revTPSS predicts that ordered Mg0.25Zn0.75Pt [No. 139] has a DOS within ~0.2 eV of E_F of 0.225 states/eV per atom. TM gives Ru3Ti5 [No. 123] a DOS within ~0.2 eV of E_F of 0.728 states/eV per atom.